substitutional Ag at the Σ5(210)[001] symmetric tilt grain boundary in fcc Cu (boundary decorated with one Ag atom per 0.14 nm², elongated along its normal at 0 K with the cross-section held fixed, bicrystal cell of 30 sites, smallest width 3.6 Å, interboundary distance 12 Å) was studied in DFT (r2SCAN) (remark: not checked against measurements; usually a few % past an instability), where its ideal tensile strength (maximum normal stress) equals 15.7 GPa.